First-principles data

r2SCAN meta-GGA predicts that In5AlAs4Sb2 in Pmm2 (+5.4% shear strain between [010] and [100]) has a mean distance to the nearest neighbour of 2.631 Å, a shortest distance from Al to its first shell of neighbours of 2.536 Å and a longest distance from Al to its first shell of neighbours of 2.651 Å.
r2SCAN+rVV10 predicts that SnBr$_2$ in Pnma (+3% uniaxial strain along [001], other dimensions held) has a mean distance to the nearest neighbour of 2.806 Å, a shortest distance from Sn to its first shell of neighbours of 2.770 Å and a longest distance from Sn to its first shell of neighbours of 3.767 Å.
r2SCAN meta-GGA predicts that SnPb$_3$ in Pmmn (on the lattice of GePb3) has a mean distance to the nearest neighbour of 2.846 Å and a mean distance from the Sn site to its 4 nearest neighbours of 2.849 Å.
HSE06 hybrid DFT predicts that NaFeS$_2$ in I-42d (on the lattice of AgFeS2) has a mean distance to the nearest neighbour of 2.320 Å and a mean distance from the Na site to its 4 nearest neighbours of 2.627 Å.
r2SCAN+rVV10 gives Sn3SeTe2 in P-3m1 (on the lattice of Ge3SeTe2) a mean distance to the nearest neighbour of 2.929 Å and a mean distance from the Sn site to its first shell of neighbours of 2.944 Å.
r2SCAN meta-GGA gives MgHf$_2$O$_5$ in Cmcm (on the lattice of MgNb2O5) a mean distance to the nearest neighbour of 2.004 Å and a mean distance from the Hf site to its 5 nearest neighbours of 2.022 Å.
DFT (PBEsol) gives WMn2B4 in Immm (+4.5% biaxial strain in the (010) plane, other dimensions held) a mean distance to the nearest neighbour of 2.020 Å, a shortest distance from W to its first shell of neighbours of 2.391 Å and a longest distance from W to its first shell of neighbours of 2.487 Å.
r2SCAN meta-GGA gives Zr$_2$TiCN$_2$ in P3m1 (+2.4% shear strain between [0001] and [1-100]) a mean distance to the nearest neighbour of 2.225 Å, a shortest distance from C to its first shell of neighbours of 2.177 Å and a longest distance from C to its first shell of neighbours of 2.295 Å.